MnSb2F12 (P-1)
functional: a test of r2SCAN+U+rVV10's magnetic order (no splitting calculated)
HSE06-calculated average altermagnetic (AM) splitting of opposite-spin bands: 0.000 eV

Fe2VS4 (Cc)
functional: a test of r2SCAN+rVV10's magnetic order (no splitting calculated)
HSE06-calculated average altermagnetic (AM) splitting of opposite-spin bands: 0.000 eV

Cs2Co3S4 (Ibam)
functional: a test of r2SCAN's magnetic order (no splitting calculated)
HSE06-calculated average altermagnetic (AM) splitting of opposite-spin bands: 0.000 eV

CsAgCoF5 (C2/c)
functional: a study of an altermagnet's splitting in HSE06 (with r2SCAN's k-mesh correction)
remark: from a coarse k-mesh
HSE06-calculated average altermagnetic (AM) splitting of opposite-spin bands: 0.032 eV